According to PBEsol, ordered Zr₀.₂₅Ti₀.₇₅S₂ (P-4m2) has an enthalpy of formation of -1.24 eV per atom.
According to PBE, ordered Ge₀.₁₂₅Si₀.₈₇₅ (R3m) (remark: doubtful: it includes the strain energy of another functional's geometry) has an enthalpy of formation of 0.01 eV per atom.
At the PBEsol level, Ga₃P₂N (Cmc2₁) shows an enthalpy of formation of -0.38 eV per atom.
At the r²SCAN level, Al₂NP (P3m1) shows an enthalpy of formation of -0.84 eV per atom.
At the PBEsol level, Ag2Pd7Sn3 (P3m1) shows an enthalpy of formation of -0.39 eV per atom.
At the PBEsol+D3(BJ) level, CdCl₂ (P-4m2) (remark: doubtful: it includes the strain energy of another functional's geometry) shows an enthalpy of formation of -1.08 eV per atom. Experiment gives CdCl2 (R-3m) a formation enthalpy of -391.5 kJ/mol (298 K).
According to PBE, paraelectric TaLiO₃ (remark: doubtful: it includes the strain energy of another functional's geometry) has an enthalpy of formation of -2.77 eV per atom. In the lab, TaLiO3 (hexagonal, R3c) shows a formation enthalpy of -1419.2 kJ/mol (298 K).
At the LDA level, Au2Cu (P63/mmc) (remark: doubtful: it includes the strain energy of another functional's geometry) shows an enthalpy of formation of 0.01 eV per atom.